With DFT-HSE06, we obtain for Ge2La3Pt4(110) surface (C2/m, #12) (film 8.0 angstroms in thickness) (remark: doubtful: it includes the strain energy of another functional's geometry) a specific surface energy of 1.2 J/m^2. Calculations on the (100) surface of Zr3SiN (Cmcm) (3.4 Å film) with MGGAC yield a DOS near EF (about ±0.2 eV) of 0.751 states/eV per atom. With DFT-PBEsol, we obtain for CoHgS2 (R-3m, #166) a V/N of 18 Å3/atom. Calculations on BaCuScSe3(010) surface (P21/m, #11) (film 6.0 angstroms in thickness) with DFT-r2SCAN yield a specific surface energy of 0.7 J/m^2. With DFT-HSE06, we obtain for Pb substituting for Bi in rhombohedral Bi (R-3m) (1 in 32) (remark: doubtful) a DOS near EF (about ±0.4 eV) of 0.201 states/eV per atom. With r2SCAN+D3(BJ), we obtain for GaRhSr2(11-20) surface (R3m, #160) (film 6.4 angstroms in thickness) a DOS near EF (about ±0.2 eV) of 0.777 states/eV per atom. Calculations on Ti-site vanadium (12-fold site) in B2Ti3 (P4/mbm, #127) (substituted fraction x = 1/18) with DFT (LDA) yield a DOS near EF (about ±0.4 eV) of 0.961 states/eV per atom. With DFT-r2SCAN, we obtain for AlMnSi(110) surface (I4mm, #107) (film 8.5 angstroms in thickness) an electron work function of 4.2 eV. In experiments on S2Ti (C6 (CdI2 type), P-3m1), the optical gap is 0.7 eV (298 K, near-stoichiometric, slightly Ti-rich). Calculations on cubic S2Ti with DFT-r2SCAN yield a theoretical bandgap energy of 0.0 eV. Calculations on the neutral point defect Ar(i) in F6NbZn (P312, #149) (calculated in a cell of 24 atoms) with DFT-PBEsol yield a DOS near EF (about ±0.4 eV) of 0.690 states/eV per atom. Calculations on GeO4Ti(100) surface (C2/m, #12) (film 14.0 angstroms in thickness) with DFT-PBEsol yield an IP of 6.2 eV. With HSE06+D3(BJ), we obtain for the neutral point defect V(W) in MoSSe3W (P21/m, #11) (24-site supercell, all Δμ = 0 relative to the elemental phases) (remark: doubtful: it includes the strain energy of another functional's geometry) a defect formation enthalpy ΔHf of 5.7 eV. Calculations on MgPd9Zr2 (P4/mmm, #123) with DFT-r2SCAN yield a length of lattice vector a of 3.985 Å and a length of lattice vector c of 11.91 Å. Calculations on a neutral Cu vacancy in Sc4IrNiCu2 (R-3m) (32-atom cell) with DFT-HSE06 yield a DOS near EF (about ±0.4 eV) of 0.536 states/eV per atom. Calculations on a (010)-oriented film of F4NiSr (~7 Å thick, indexed on the ordered crystal's axes) with PBEsol+DMFT (remark: not the ground state) yield a largest long-lived d-shell local moment in the paramagnetic state of 1.928 μ_B and a largest instantaneous d-shell magnetic moment of 1.946 μ_B. With DFT-PBEsol, we obtain for L12 GeNi3(111) surface (film 10.2 angstroms in thickness) an electron work function of 5.0 eV.